Calculated properties

Crystal; Case; Method; Remark; Result
complex of one nitrogen vacancy and 2 hydrogen atoms near the interface of Al₂O₃ on GaN(0001); 0.9 Å into the GaN from its (000-1) nitrogen-face interface with Al₂O₃ (interface 2); HISS; "one site in one model; includes a wider rearrangement of the stack; the defect moves or rebonds away from this site; an unsure charge correction; not checked against measurements"; Eb relative to 2 free H atoms (positive if bound), at fixed charge q = +3 5.85 eV
gallium nitride; beryllium–magnesium defect pair (Be_{Ga}–Mg_{Ga}), spin-polarized, total moment 0 μB at charge state 0 and 1 μB at charge state -1; r2SCAN meta-GGA; "one charge is never the lowest (negative U); the spin is unsure; one vibration describes it poorly; one charge would lose its carrier to a band; from an extrapolated curve; such barriers missed their lab check, and real ones can be far lower"; classical e⁻ capture barrier (CCD curve crossing, q_initial = 0) 0.04 eV